First-principles data

[B2GP-PLYP-D3(BJ)//ωB97X-D3(BJ)] gaseous Ru(CO)2⁺, doublet, cation of: dicarbonylruthenium: ΔE_elec (quartet − doublet) = 0.33 eV
[r2SCAN-D4//ωB97X-D3(BJ)] gaseous ZrHCl⁻, doublet, anion of: chlorohydridozirconium: ΔE_elec (quartet − doublet) = 0.00 eV
[r2SCAN-D4//ωB97X-D3(BJ)] gaseous OsOF2⁺, doublet, cation of: difluorooxoosmium: ΔE_elec (quartet − doublet) = 0.42 eV
[PBE0-D3(BJ)//ωB97X-D3(BJ)] gaseous Ru(Me-amd)2⁺, doublet, cation of: bis(N,N'-dimethylacetamidinato)ruthenium (remark: a ground state's spin is unsure): ΔE_elec (quartet − doublet) = -0.07 eV
[ωB97M-V//ωB97X-D3(BJ)] gaseous NiCl2(NCMe)⁺, doublet, cation of: (acetonitrile)dichloronickel (remark: spin-contaminated): ΔE_elec (quartet − doublet) = 0.21 eV
[B2GP-PLYP-D3(BJ)//ωB97X-D3(BJ)] gaseous WF2(NH2), name: amidodifluorotungsten (remark: a ground state's spin is unsure): ΔE_elec (quartet − doublet) = 0.02 eV
[B2GP-PLYP-D3(BJ)//ωB97X-D3(BJ)] gaseous TaCl(NMe2), name: chloro(dimethylamido)tantalum (remark: a ground state's spin is unsure): ΔE_elec (quartet − doublet) = 0.04 eV
[r2SCAN-D4//ωB97X-D3(BJ)] gaseous NiCl2(py)⁺, doublet, cation of: dichloro(pyridine)nickel (remark: a ground state's spin is unsure): ΔE_elec (quartet − doublet) = -0.70 eV